HSE06 on r2SCAN geometries run on InGaZnO4 quenched into the amorphous state at 3 K ps⁻¹, O atom (bonded to 1 In and 2 Ga; to 2 In and 2 Ga without the defect; 3.03 Å from the defect) at an O vacancy holding one H (charge +1; as H on metal; the missing O was bonded to 1 In, 1 Ga and 2 Zn; nearest metals Zn at 1.7 Å, Zn at 1.8 Å, Ga at 2.1 Å, In at 3.0 Å and Zn at 3.2 Å) (remark: such values missed their lab check; a learned potential made the glass; includes a lasting rearrangement of the glass) finished: C_Q (e²qQ/h) of ¹⁷O = -5.48 MHz